First-principles data

erbium pyrosilicate (space group C2/m)
functional: r2SCAN meta-GGA
elastic constant (C11): 328 GPa
elastic constant (C12): 97.2 GPa
elastic constant (C13): 118 GPa
elastic constant (C22): 213 GPa
elastic constant (C23): 130 GPa
elastic constant (C33): 220 GPa

NiSnTe (space group Pca2₁)
functional: r2SCAN meta-GGA
absorption of a small sphere in water (400 to 700 nm): 9.7 μm²/μm³
absorption of a small sphere in water (700 to 1350 nm): 2.6 μm²/μm³

V₄CNS₂ (space group P3̄m1)
functional: r2SCAN meta-GGA
electrons per atom (filled shells, V 3d): 3.7
band centre from the Fermi level (filled shells, V 3d): -2.74 eV
electrons per atom (filled shells, C 2p): 3.3
band centre from the Fermi level (filled shells, C 2p): -4.59 eV
electrons per atom (filled shells, N 2p): 4.2
band centre from the Fermi level (filled shells, N 2p): -5.59 eV

Hf₄PtAl (space group I422)
functional: r2SCAN meta-GGA
interband ε2 (3 eV): 14
interband ε2 (5 eV): 7.3

matlockite-type gadolinium oxide chloride
functional: r2SCAN shifted to the HSE06 gap
refractive index at 589 nm (across c): 2.00
refractive index at 589 nm (along c): 1.96

Sc₈PdAu₂ (space group C2/m)
functional: r2SCAN meta-GGA
electrons per atom (filled shells, Sc 3d): 1.9
band centre from the Fermi level (filled shells, Sc 3d): -1.46 eV
electrons per atom (filled shells, Pd 4d): 9.2
band centre from the Fermi level (filled shells, Pd 4d): -3.92 eV
electrons per atom (filled shells, Au 5d): 9.5
band centre from the Fermi level (filled shells, Au 5d): -5.43 eV

C₂₆H₂₀Mn₂N₄O₁₂P₂ (space group P1̄)
functional: r2SCAN+rVV10
bulk modulus: 19 GPa

TlCuThSe3 (space group Cmcm)
functional: r2SCAN+rVV10
electron density of states mass: 1.7 m_e
effective density of conduction states at 300 K: 5.5e+19 per cm³
distance to the next conduction band: 0.00 eV
hole mass: 1.5 m_e
hole density of states mass: 1.7 m_e
effective density of valence states at 300 K: 5.6e+19 per cm³

HfTaSe (space group P4/nmm)
functional: r2SCAN+rVV10
elastic constant (C11): 235 GPa
elastic constant (C12): 106 GPa
elastic constant (C13): 36.5 GPa
elastic constant (C33): 62.2 GPa
elastic constant (C44): 34.4 GPa
elastic constant (C66): 126 GPa

silver tetrathiotungstate (space group P4̄2m)
functional: r2SCAN+rVV10
nearest neighbours (W–S): 2.24 Å
nearest neighbours (Ag–S): 2.51 Å

AgCuRe₂O₈ (space group C2/m)
functional: r2SCAN meta-GGA
r2SCAN gap without the coupling: 1.16 eV

Sc₂NiPt₂Zn (space group Ibam)
functional: r2SCAN meta-GGA
unscreened plasma energy of free electrons: 3.19 eV
least unscreened plasma energy over polarisations: 2.13 eV
lowest plasmon: 11.57 eV
plasmonic quality −ε1/ε2 at 633 nm: 0.11
sunlight absorbed by an opaque piece: 39 %
daylight through a 10 nm film: 19 %

blödite-type Na₂Mn(SO₄)₂·4H₂O
functional: r2SCAN+U
site moments (Mn): 4.29 μB

alpha-MnC₂O₄·2H₂O
functional: r2SCAN+U+rVV10
electron mass (at 4° from [101]): 2.6 m_e
electron mass (along b): 3.1 m_e
electron mass (at 7° from [10−1]): 4.5 m_e

In₄BiTe₂ (space group C2/m)
functional: r2SCAN+rVV10
mean Bader charge (In): 0.45 e
mean Bader charge (Bi): -0.43 e
mean Bader charge (Te): -0.68 e

Sc₁₂Ni₅Zn (space group Immm)
functional: r2SCAN meta-GGA
nearest neighbours (Ni–Ni): 2.29 Å
nearest neighbours (Sc–Ni): 2.51 Å
nearest neighbours (Sc–Zn): 2.97 Å

RhIrO4 (space group Cmmm)
functional: r2SCAN meta-GGA
electrons per atom (filled shells, Rh 4d): 7.1
band centre from the Fermi level (filled shells, Rh 4d): -3.38 eV
electrons per atom (filled shells, Ir 5d): 6.6
band centre from the Fermi level (filled shells, Ir 5d): -4.12 eV
electrons per atom (filled shells, O 2p): 4.8
band centre from the Fermi level (filled shells, O 2p): -5.13 eV

C₁₄H₁₆N₂O₈Zn (space group P1̄)
functional: r2SCAN+rVV10
gap slope with pressure: -14.8 meV/GPa
theoretical gap slope with log volume: 0.26 eV
theoretical least direct gap slope with log volume: 0.16 eV
hydrostatic bulk modulus: 17.8 GPa

NaHfCl₁₄ (space group P1)
functional: r2SCAN+rVV10
theoretical least direct gap: 0.57 eV
theoretical band gap with spin-orbit coupling: 0.52 eV

La₄RhSb (space group C2/c)
functional: r2SCAN meta-GGA
interband ε2 (3 eV): 13
interband ε2 (5 eV): 6.5

Ra₂AmOsO₆ (space group Fm3̄m)
functional: r2SCAN meta-GGA
site moments (Am): 5.13 μB
site moments (Os): -1.29 μB
site moments (O): -0.12 μB

Zn₂SnSiP₄ (space group I4̄)
functional: r2SCAN meta-GGA
hole mass (in the ab plane): 0.46 m_e
hole mass (along c): 0.45 m_e

AgZn₄Ga₅ (space group C2/m)
functional: r2SCAN meta-GGA
interband ε2 (3 eV): 8.7
interband ε2 (5 eV): 2.1

LaRh₂PdB (space group P4/mmm)
functional: r2SCAN meta-GGA
electrons per atom (filled shells, Pd 4d): 9.1
band centre from the Fermi level (filled shells, Pd 4d): -4.09 eV
electrons per atom (filled shells, B 2p): 2.4
band centre from the Fermi level (filled shells, B 2p): -4.71 eV